Crystal  Symmetry  Theory  Remark  E$_{f}$ [eV per atom]
AgAu6In5  P3m1  LDA  doubtful: it includes the strain energy of another functional's geometry  -0.01